Computed values

palladium cobalt nickel antimonide (Pd2CoNiSb8) [P-1] / r2SCAN+rVV10 / atomic volume 21.4 Å^3/atom
Al2TaPO8 [Cmmm], external pressure of 6 GPa / DFT-PBEsol (remark: doubtful) / electron effective mass m* 0.90 mₑ
silver scandium sulfide (AgScS2) [P3m1] / WC / formation energy per atom -1.26 eV/atom
lead bismuth tantalum oxide (Pb2BiTaO6) [P4/mmm] / WC (remark: doubtful: it includes the strain energy of another functional's geometry) / formation energy per atom -1.52 eV/atom
calcium chromium nickel arsenide (CaCrNiAs2) [I-4m2], 120° spiral spin structure / DFT-PBEsol / atomic volume 16.9 Å^3/atom
silver bromide (AgBr4) [C2/m] / DFT (LDA) (remark: doubtful) / near-Fermi-level density of states (DOS, window half-width ≈ 0.2 eV) 0.517 states/eV per atom
V2FeIr3 intermetallic [Cmmm] / DFT-r2SCAN (remark: doubtful) / near-Fermi-level density of states (DOS, window half-width ≈ 0.2 eV) 0.601 states/eV per atom / near-E_F spin polarization -35.60 % / Hill shear modulus 143.5 GPa / Young's modulus (Voigt–Reuss–Hill average) 363.9 GPa / maximum spin magnetic moment on a single atom 2.844 μ_B / ν_H 0.268
ordered Mg0.2Hg0.8S [P3m1] / DFT-r2SCAN (remark: doubtful) / formation energy per atom -0.48 eV/atom
manganese ruthenium rhodium germanide (MnRuRhGe) [F-43m], -1% (001) biaxial strain / PBEsol+DMFT / theoretical VBM–CBM gap 0.00 eV
silver germanide (Ag3Ge) [Pmmn] / WC / near-Fermi-level density of states (DOS, window half-width ≈ 0.4 eV) 0.273 states/eV per atom
Cs4MgCdSn2 intermetallic [C2/m] / SOGGA (remark: doubtful: the gap is so narrow that the bands may be inverted) / electron effective mass m* 0.35 mₑ
antimony pentachloride (SbCl5) [P63/mmc], external pressure of 0.5 GPa / PBEsol+D3(BJ) (remark: doubtful) / reciprocal of the direction-averaged inverse hole effective mass 4.149 mₑ